When the BaMoFeP2(100) surface [No. 119] (d_slab = 3.9 Å) is calculated with PBEsol, the mean distance to the nearest neighbour is 2.442 Å, the distance between the film's outermost nuclei is 3.119 Å and the shortest distance between two atoms is 2.226 Å. We ran r2SCAN on the RhNiCuGa(110) surface [No. 216] (d_slab = 10.2 Å) and found that its mean distance to the nearest neighbour is 2.482 Å, its distance between the film's outermost nuclei is 8.379 Å and its shortest distance between two atoms is 2.423 Å. When the Ag2PdF4(010) surface [No. 14] (d_slab = 8.7 Å) is calculated with PBEsol, the mean distance to the nearest neighbour is 2.062 Å, the distance between the film's outermost nuclei is 8.062 Å and the shortest distance between two atoms is 1.961 Å. We ran r2SCAN on the Sc2HfIn(110) surface [No. 123] (d_slab = 4.6 Å) and found that its mean distance to the nearest neighbour is 2.977 Å, its distance between the film's outermost nuclei is 2.317 Å and its shortest distance between two atoms is 2.915 Å. When the Ni2AuAgSn4(010) surface [No. 12] (d_slab = 4.1 Å) is calculated with r2SCAN, the mean distance to the nearest neighbour is 2.552 Å, the distance between the film's outermost nuclei is 3.150 Å and the shortest distance between two atoms is 2.486 Å. We ran r2SCAN+D3(BJ) on a two-dimensional (2D) nanosheet of PtV2S6 [No. 12] (1 monolayer) and found that its mean distance to the nearest neighbour is 2.343 Å, its height between the outermost atoms is 3.515 Å, its lattice constant a is 3.076 Å and its lattice constant b is 17.72 Å. When a slab model of the (001) surface of NiBiSe (ca. 9 Å thick, outermost bismuth exchanged for indium) is calculated with PBEsol, the mean distance to the nearest neighbour is 2.412 Å, the height between the outermost atoms is 7.318 Å and the distance from a replaced site to the nearest atom of the rest of the film is 2.531 Å. When the MgAg8In2(110) surface [No. 12] (d_slab = 8.1 Å) is calculated with r2SCAN, the mean distance to the nearest neighbour is 2.827 Å, the distance between the film's outermost nuclei is 7.125 Å and the shortest distance between two atoms is 2.723 Å. When a two-dimensional (2D) nanosheet of HfSn2S2Se4 [No. 12] (2L) is calculated with HSE06+D3, the mean distance to the nearest neighbour is 2.622 Å, the height between the outermost atoms is 9.555 Å and the mean spacing of the layers is 6.373 Å. When the Y2Hf2N3(010) surface [No. 12] (d_slab = 8.4 Å) is calculated with r2SCAN, the mean distance to the nearest neighbour is 2.173 Å, the distance between the film's outermost nuclei is 6.896 Å and the shortest distance between two atoms is 2.053 Å. When the RhPd5(010) surface [No. 65] (d_slab = 11.6 Å) is calculated with r2SCAN, the mean distance to the nearest neighbour is 2.720 Å, the distance between the film's outermost nuclei is 9.625 Å and the shortest distance between two atoms is 2.714 Å. When the (010) surface of Au6Ag2Ge [Cmmm] (21.1 Å film) is calculated with r2SCAN, the mean distance to the nearest neighbour is 2.747 Å, the distance between the film's outermost nuclei is 19.13 Å and the shortest distance between two atoms is 2.691 Å. We ran r2SCAN on the CaRuAsF(101) surface [No. 129] (d_slab = 10.8 Å) and found that its mean distance to the nearest neighbour is 2.363 Å, its distance between the film's outermost nuclei is 10.27 Å and its shortest distance between two atoms is 2.302 Å. We ran PBEsol on the NiAg2Al5(11-20) surface [No. 160] (d_slab = 4.3 Å) (remark: doubtful: the cells may differ in a second way, such as a distortion that only some of them made, so their differences needn't come from the stated change) and found that its mean distance to the nearest neighbour is 2.560 Å. We ran r2SCAN on the Ti2Ge(101) surface [No. 140] (d_slab = 11.7 Å) and found that its mean distance to the nearest neighbour is 2.611 Å, its distance between the film's outermost nuclei is 10.28 Å and its shortest distance between two atoms is 2.559 Å. When the (110) surface of thortveitite-type Sc2Ge2O7 [C2/m] (10.3 Å film) is calculated with HSE06, the mean distance to the nearest neighbour is 1.802 Å, the distance between the film's outermost nuclei is 9.485 Å and the shortest distance between two atoms is 1.725 Å.